Computed values

Within DD-PBE0, Cl_i in a-In-Ga-O (In:Ga = 1:1) (at a site where it rests at charge -1 as a chloride ion, with Cl bonded to In at 2.59 Å, In at 2.85 Å, In at 2.97 Å, Fermi level at the conduction band minimum, against ½Cl2) (remark: a learned potential made the glass; not checked against measurements; one site in one model) is found to have a formation energy in charge state -1 of -1.19 eV.

TaBr on the Al-terminated (110) surface of Al3Ta was studied in optB88-vdW//rev-vdW-DF2 (remark: the same calculation in rev-vdW-DF2 missed its lab check), where its formation energy (reference species: Ta(s), HBr(g), H2(g)) equals -0.37 eV.